* monoclinic Ga3Al3N5P in Cm, no. 8, C_{N} center (site 1 of 5), 1 in 15: mBEEF (remark: doubtful: it includes the strain energy of another functional's geometry) substitution energy 2.12 eV
* trigonal In3GaSe2S2 in P3m1, no. 156, Zn_{In} center (site 4 of 6), 1 in 18: rVV10 (remark: doubtful: the moment doesn't fit the electron count, so bands are partly filled on this k-mesh) net spin moment of the cell 0.556 μB, largest spin moment on one atom 0.045 μB
* tetragonal Cr4Fe5 in I4/mmm, no. 139: MEAM (force field) shear modulus (Hill average) 86.16 GPa, Young's modulus (Hill average) 223.0 GPa, elastic constant C11 262.4 GPa, elastic constant C12 147.8 GPa, elastic constant C13 129.8 GPa, elastic constant C33 287.3 GPa
* tetragonal MgLa2N2 in I4/mmm, no. 139, (1 0 0) slab, 9.3 Å film: r²SCAN surface energy 1.19 J/m²